{"formula": "ScInSb2Se2Te4", "sg": "#6", "xc": "r²SCAN+D3(BJ)", "mean Sc-site bond distance (CN = 5) [Å]": 2.818}